Computed values

| formula | symmetry | system | observed | theory | remark | result |
|---|---|---|---|---|---|---|
| BeZn3Te4 | P-43m, No. 215 | (001) biaxial strain, ε = +3% | - | TM | - | E_strained − E_unstrained 10.15 meV atom⁻¹; half-trace of the in-plane stress tensor (compression negative) 1.980 GPa |
| MnSi2 | Fm-3m | - | - | r2SCAN | - | enthalpy of formation -0.02 eV/atom |
| open-framework Si (Si24) | Cmcm | -0.8% uniaxial strain along [010] | unstrained Si (open-framework Si24, Cmcm): band gap 1.3 eV (quasidirect) | DD-r²SCANH | - | calculated bandgap 1.04 eV |
| CaPdSb2O6 | R3, No. 146 | - | - | r2SCAN | doubtful: this method may have relaxed the cell to another structure than the given one | elastic tensor component C33 50.09 GPa; elastic tensor component C44 11.17 GPa |
| KLiCu2Br4 | I222, No. 23 | +1% strain applied along the [010] axis | - | PBEsol | - | atomic volume 26.9 Å³ per atom |
| Al2SbBi | I-42d | - | - | r2SCAN | - | a-axis length 6.271 Å; length of lattice vector c 12.53 Å; ρ 5.185 g/cm^3; average nearest-neighbor distance 2.698 Å |
| Cd2HfO4 | C2/m, No. 12 | - | - | r2SCAN | - | atomic volume 13.5 Å³ per atom |
| Ti4RuCu | P4/mmm, No. 123 | - | - | LDA | - | enthalpy of formation -0.31 eV/atom |
| NiSnO3 | R3c, No. 161 | - | - | PBEsol | not the ground state | enthalpy of formation -1.26 eV/atom |
| SrFe2SiP | I4mm | - | - | MACE-MPA-0 (machine-learned potential) | - | enthalpy of formation -0.59 eV/atom |
| Sc6O | P-31m, No. 162 | -4.5% axial strain along [0001] at fixed cross-section | - | PBEsol | - | density of states within about 0.2 eV of the Fermi energy 1.339 states/eV per atom; E_strained − E_unstrained 17.82 meV atom⁻¹; axial stress under uniaxial loading (tensile positive) -6.590 GPa |
| VNbC | R3m, No. 160 | - | - | PET-OMAD-S (machine-learned potential) | - | minimum optical phonon frequency ω_min at the Γ point (imaginary modes negative) 224.5 1/cm |
| MoAs2 | Pa-3, No. 205 | - | - | PBEsol | - | enthalpy of formation 0.39 eV/atom |
| Au2Bi2O2SSe | P4mm, No. 99 | using the Ag2Bi2O2SSe cell parameters | - | rVV10 | - | density of states within about 0.2 eV of the Fermi energy 0.099 states/eV per atom |
| Mg2SiO4 | Imma, No. 74 | - | Mg2SiO4 (forsterite, olivine, Pnma): band gap 8.8 eV (approximate) | HSE06 | - | calculated bandgap 5.94 eV |
| AgHg2ScSe4 | I-42m, No. 121 | - | - | SOGGA | - | enthalpy of formation -0.51 eV/atom |